Simulation summary

formula; space group; theory; result
CsBaNbO4; #11; r2SCAN+rVV10; "effective hole mass parallel to b 6.8 m_e; mh* normal to the bc plane 49 m_e"
BiTaF8; P21/m; r2SCAN+rVV10; "elastic tensor component C44 15.2 GPa; elastic tensor component C55 20.6 GPa; elastic tensor component C66 11.7 GPa; elastic tensor component C15 2.6 GPa; elastic tensor component C25 -4.3 GPa; elastic tensor component C35 0.5 GPa"